* Zr3MoC4 (R-3m), B substituting for C (next to 3 Mo and 3 Zr), 25% B: r2SCAN a-axis length 3.280 Å, lattice parameter c 32.34 Å, doped-site bond distance d_avg, averaged over the 6 nearest neighbours 2.335 Å, lattice volume change on a per-atom basis 2.125 %
* ordered Na1.75Li0.25Se (P-43m): r2SCAN+D3(BJ) calculated band-gap energy 2.9 eV
* Al6CoNi3Ru2(010) (Cmmm), thickness t = 12.5 Å: PBE mean NN distance 2.477 Å, vertical distance between the film's topmost and bottommost nuclei 10.52 Å, min. internuclear distance 2.402 Å
* Au2Na (P6_3/mmc): PBE calculated band-gap energy 0.0 eV
* η-AuSn4 (Ccce), (001) surface, 13.1 Å film: r2SCAN+rVV10 (remark: doubtful) average DOS within approximately ±0.2 eV of the Fermi level 0.477 states/eV per atom
* O2Si, (0001)-cut slab, slab thickness of about 7 Å: PBE+D3(BJ) VBM depth below vacuum 8.5 eV
* beta-Ge3N4, neutral V_N (site 1 of 2), 28 atoms/cell: PBE (remark: doubtful) cell spin magnetic moment 0.480 μB, largest atomic spin magnetic moment 0.082 μB
* AlBN2(11-20) (R3m), thickness t = 4.3 Å: rev-vdW-DF2 conduction band minimum below the vacuum level 4.0 eV
* ordered MoS0.25Se1.75 (Pm): GFN1-xTB (tight binding) (remark: doubtful: it relaxed to a cell whose proportions differ from the given one's by over 8%) calculated largest energy gap near the Fermi level 0.947 eV, calculated gap between the highest occupied and lowest unoccupied levels 0.947 eV
* 3R-MoTe2 (R3m), Fe_Mo, with 8.33% iron: HSE06 cell spin magnetic moment 2 μB, largest atomic spin magnetic moment 2.835 μB
* MoSi4Ti (F222): PET-OMat-S (machine-learned potential) V/N 14 Å³ per atom
* CInZr2 MAX phase(10-10), thickness t = 11.5 Å: PBEsol work function 3.5 eV